Computed values

Compound & System & Method & Remark & E$_{t}$ − E$_{v}$ (0/-1), 4H-SiC [eV] \\
\hline
Si vacancy with added 2 H near the interface of SiO2 on the polar faces of 4H-SiC & 0.7 Å into the 4H-SiC from interface 1, the Si face, (0001), of 4H-SiC against SiO2 & HISS & one site in one model; a broken-symmetry spin state; the same calculation in HSE06 missed its lab check & 1.70 \\